Computed values

When the (110) surface of CsKSe [F-43m] (11.3 Å film) is calculated with DFT-PBEsol, the ionization potential is 3.3 eV. When AlAsGaP(010) surface [#26] (6.8 Å film) is calculated with MS2, the ionization potential is 5.4 eV. When an isolated sheet of MoS5SeW2 [#8] (1 layer) is calculated with DFT (LDA) (remark: doubtful), the ionization potential is 6.0 eV. We ran MS2 on a sheet of Ga3Te2Se [C2/m] (2 layers) and found that its ionization potential is 5.2 eV. When GeN2OSi(100) surface [#4] (14.3 Å film) is calculated with DFT-r2SCAN, the ionization potential is 7.0 eV. We ran DFT (LDA) on an isolated sheet of Bi2STe2 [#166] (2 layers) and found that its ionization potential is 5.3 eV. When O6SnSr2Ti(100) surface [#87] (11.1 Å film) is calculated with DFT (LDA), the ionization potential is 6.6 eV. When the (110) surface plane of zircon (ZrSiO4) (9.3 Å film) is calculated with DFT-PBEsol, the ionization potential is 7.7 eV. When an isolated sheet of tungsten(IV) oxide [#160] (4 layers) is calculated with PBE+D3(BJ), the ionization potential is 6.1 eV. When an isolated sheet of ε-indium(II) selenide (1 layer) is calculated with PBE+D3(BJ), the ionization potential is 6.0 eV. We ran HSE06@PBE on Ag2BaS2(11-20) surface [#164] (8.8 Å film) and found that its ionization potential is 4.8 eV. We ran DFT (LDA) on AlBN2(11-20) surface [#160] (8.6 Å film) and found that its ionization potential is 5.3 eV.